First-principles data

| formula | symmetry | method | result |
|---|---|---|---|
| Ba<sub>2</sub>Au | Pnma | r²SCAN | energy width of the hyperbolic regime 0.00 eV; CIELAB chroma 9; lightness index L* 77; red–green coordinate a* 1; CIELAB yellow-blue coordinate b* 9; smallest principal value of ħω_p 1.72 eV |
| MgNiGa5 | P4/mmm | r²SCAN | energy width of the hyperbolic regime 0.00 eV; CIELAB chroma 3; lightness index L* 89; red–green coordinate a* -2; CIELAB yellow-blue coordinate b* 2; smallest principal value of ħω_p 6.64 eV |
| PdPb<sub>2</sub> | I4/mcm | r²SCAN | energy width of the hyperbolic regime 0.00 eV; CIELAB chroma 4; lightness index L* 85; red–green coordinate a* 0.00; CIELAB yellow-blue coordinate b* 4; smallest principal value of ħω_p 5.58 eV |
| Heusler ScPd2Al | Fm-3m | r²SCAN | energy width of the hyperbolic regime 0.00 eV; CIELAB chroma 20; lightness index L* 69; red–green coordinate a* 18; CIELAB yellow-blue coordinate b* 8; smallest principal value of ħω_p 5.94 eV |
| NbPdSi | Pnma | r²SCAN | energy width of the hyperbolic regime 0.00 eV; CIELAB chroma 3; lightness index L* 78; red–green coordinate a* -2; CIELAB yellow-blue coordinate b* 2; smallest principal value of ħω_p 2.69 eV |
| CaPt6B4 | P-3m1 | r2SCAN+rVV10 | energy width of the hyperbolic regime 0.00 eV; CIELAB chroma 8; lightness index L* 72; red–green coordinate a* 6; CIELAB yellow-blue coordinate b* 6; smallest principal value of ħω_p 4.27 eV |
| iridium monoboride | P-6m2 | r²SCAN | energy width of the hyperbolic regime 0.00 eV; CIELAB chroma 4; lightness index L* 77; red–green coordinate a* 2; CIELAB yellow-blue coordinate b* 4; smallest principal value of ħω_p 4.01 eV |
| KTaTe<sub>3</sub> | P6<sub>3</sub>/mmc | r2SCAN+rVV10 | energy width of the hyperbolic regime 0.00 eV; CIELAB chroma 20; lightness index L* 61; red–green coordinate a* 14; CIELAB yellow-blue coordinate b* 14; smallest principal value of ħω_p 1.43 eV |
| 1T-TiS2 | P-3m1 | r²SCAN | energy width of the hyperbolic regime 0.00 eV; CIELAB chroma 25; lightness index L* 73; red–green coordinate a* -6; CIELAB yellow-blue coordinate b* 25; flat-surface absorptance averaged over the solar spectrum 58 % |
| LiNbPd<sub>2</sub> | Fm-3m | r²SCAN | energy width of the hyperbolic regime 0.00 eV; CIELAB chroma 5; lightness index L* 77; red–green coordinate a* -3; CIELAB yellow-blue coordinate b* 5; smallest principal value of ħω_p 4.59 eV |
| SrCdBi<sub>2</sub> | I4/mmm | r²SCAN | energy width of the hyperbolic regime 1.02 eV; CIELAB chroma 11; lightness index L* 73; red–green coordinate a* -2; CIELAB yellow-blue coordinate b* -10; smallest principal value of ħω_p 0.74 eV |
| PtPbBi | F-43m | r2SCAN+rVV10 | energy width of the hyperbolic regime 0.00 eV; CIELAB chroma 18; lightness index L* 80; red–green coordinate a* 8; CIELAB yellow-blue coordinate b* 16; smallest principal value of ħω_p 6.73 eV |
| NiPt<sub>2</sub>Zn<sub>3</sub>Sn<sub>3</sub> | I-4m2 | r²SCAN | energy width of the hyperbolic regime 0.00 eV; CIELAB chroma 15; lightness index L* 79; red–green coordinate a* 7; CIELAB yellow-blue coordinate b* 13; smallest principal value of ħω_p 6.27 eV |
| LiCaCd | Pnma | r²SCAN | energy width of the hyperbolic regime 0.00 eV; CIELAB chroma 2; lightness index L* 92; red–green coordinate a* -1; CIELAB yellow-blue coordinate b* 2; smallest principal value of ħω_p 3.82 eV |
| Zr6PtSb2 | P-62m | r²SCAN | energy width of the hyperbolic regime 0.00 eV; CIELAB chroma 6; lightness index L* 79; red–green coordinate a* -2; CIELAB yellow-blue coordinate b* 6; smallest principal value of ħω_p 1.82 eV |
| Ti<sub>2</sub>AlSi<sub>3</sub> | Amm2 | r²SCAN | energy width of the hyperbolic regime 0.00 eV; CIELAB chroma 1; lightness index L* 76; red–green coordinate a* 1; CIELAB yellow-blue coordinate b* -1; smallest principal value of ħω_p 2.65 eV |